DFT results

1. hexagonal PtSb (101̄0) deposited on orthorhombic Al₂TiO₅ (011): r2SCAN+rVV10 (remark: this method failed a lab check: work of separation) work of separation 0.28 J/m²
2. tetragonal Nb₄O₅ (101) deposited on fluorite ThO₂ (111): r2SCAN+rVV10 (remark: this method failed a lab check: work of separation) work of separation 1.53 J/m²
3. P-6c2 BaTiSi3O9(11-20) on Ibam SiS2(100): r2SCAN+rVV10 work of separation 0.34 J/m², shortest distance across 2.94 Å, interface dipole 1.15 eV
4. orthorhombic HfSi (001) deposited on orthorhombic GeSe (100): r2SCAN+rVV10 (remark: this method failed a lab check: work of separation) work of separation 1.48 J/m²